| Formula | System | Functional | Remark | log10(k_des/s⁻¹) at 200 °C | log10(k_des/s⁻¹) at 300 °C | log10(k_des/s⁻¹) at 400 °C |
|---|---|---|---|---|---|---|
| chd adsorbed on Mo/Si-terminated tetragonal MoSi2(110) | chd: 1,3-cyclohexadiene | detailed balance with unit sticking on rev-vdW-DF2 | this method missed its lab check on binding energies | -1.7 | 1.8 | 4.3 |